DFT results

LiTl(CN)4 (space group P-43m) by a calculation of effective masses (r²SCAN on HSE06's structure, without spin-orbit coupling) => electron DOS mass 9.87 m_0, density of states effective mass of holes mdh 30.06 m_0, average hole effective mass 11.14 m_0, minimum energy separation to the next conduction band for states near the CBM 1.64 eV, electron effective mass in the lightest direction 18.94 m_0, electron effective mass in the heaviest direction 18.94 m_0
calcium tungsten nitride (CaWN3) (space group C2/m) by r2SCAN => electron DOS mass 1.75 m_0, density of states effective mass of holes mdh 2.88 m_0, minimum energy separation to the next conduction band for states near the CBM 1.51 eV, electron effective mass in the lightest direction 0.61 m_0, electron effective mass in the heaviest direction 8.50 m_0, energy of the lowest opposite-spin conduction state above the conduction band minimum 0.00 eV
orthorhombic SrHfO3 (space group Pnma) by r2SCAN => electron DOS mass 0.88 m_0, density of states effective mass of holes mdh 9.93 m_0, minimum energy separation to the next conduction band for states near the CBM 0.01 eV, electron effective mass in the lightest direction 0.52 m_0, electron effective mass in the heaviest direction 0.93 m_0, energy of the lowest opposite-spin conduction state above the conduction band minimum 0.00 eV
rubidium indium bromide (RbInBr4) (space group Pnna) by a calculation of effective masses (r²SCAN on HSE06's structure, without spin-orbit coupling) => electron DOS mass 0.56 m_0, density of states effective mass of holes mdh 4.52 m_0, average hole effective mass 5.31 m_0, minimum energy separation to the next conduction band for states near the CBM 0.33 eV, electron effective mass in the lightest direction 0.52 m_0, electron effective mass in the heaviest direction 0.63 m_0
Ag2ZnSiO4 (space group Pc) by r²SCAN, without spin-orbit coupling, at 300 K => electron DOS mass 0.35 m_0, density of states effective mass of holes mdh 12.77 m_0
MgAl2Se2S2 (space group R-3m) by r²SCAN+rVV10 => electron DOS mass 1.31 m_0, density of states effective mass of holes mdh 6.42 m_0, minimum energy separation to the next conduction band for states near the CBM 0.05 eV, electron effective mass in the lightest direction 0.33 m_0, electron effective mass in the heaviest direction 1.11 m_0, energy of the lowest opposite-spin conduction state above the conduction band minimum 0.00 eV
silver zinc tin sulfide (Ag2ZnSnS4) (space group I-42m) by r²SCAN+rVV10 => electron DOS mass 0.15 m_0, density of states effective mass of holes mdh 1.78 m_0, minimum energy separation to the next conduction band for states near the CBM 2.09 eV, electron effective mass in the lightest direction 0.14 m_0, electron effective mass in the heaviest direction 0.22 m_0, energy of the lowest opposite-spin conduction state above the conduction band minimum 0.00 eV
BaSi4O9 (space group P-6c2) by r2SCAN => electron DOS mass 0.63 m_0, density of states effective mass of holes mdh 6.39 m_0, minimum energy separation to the next conduction band for states near the CBM 0.96 eV, electron effective mass in the lightest direction 0.44 m_0, electron effective mass in the heaviest direction 0.80 m_0, energy of the lowest opposite-spin conduction state above the conduction band minimum 0.00 eV